r2SCAN+rVV10 gives the 6-cation-layer unsupported (101) slab of anatase TiO2 (space group I41/amd) (2×1 cell, bare, doped with 1 Ce for Ti per 39 Å² cell, dopants in the second cation layer) (remark: not checked against measurements) an average effective coordination number of Ce of 5.9, an average Ce bond length of 2.166 angstrom, an avg. Ce partial charge (Bader) of 2.38 e and a mean change of the bond vectors well away from the dopants of 0.02 angstrom.